First-principles data

Ca2ScTaO6 (R-3) by r²SCAN (remark: without LO-TO splitting) → highest optical phonon frequency at Γ 834 cm-1
CsKSe (P4/nmm) by PBEsol (remark: without LO-TO splitting) → highest optical phonon frequency at Γ 148 cm-1
Ca2SrHf2O7 (I4/mmm) by PBEsol (remark: without LO-TO splitting) → highest optical phonon frequency at Γ 755 cm-1
Co2NiAl3 (C2/m), -3% biaxial strain in the (001) plane by HSE06 (remark: without LO-TO splitting) → highest optical phonon frequency at Γ 444 cm-1
Cs2HfCl4Br2 (C2/m), +1% biaxial strain in the (100) plane by PBEsol (remark: without LO-TO splitting) → highest optical phonon frequency at Γ 303 cm-1
Au2SnInSb (P3m1) by PET-OMat-S (machine-learned potential) (remark: without LO-TO splitting) → highest optical phonon frequency at Γ 129 cm-1
MgZnTe2 (I-42d) by PBEsol (remark: without LO-TO splitting) → highest optical phonon frequency at Γ 255 cm-1
Ti3MgC (Pm-3m), cell parameters taken from Ti3AlC by GAM (remark: without LO-TO splitting) → highest optical phonon frequency at Γ 657 cm-1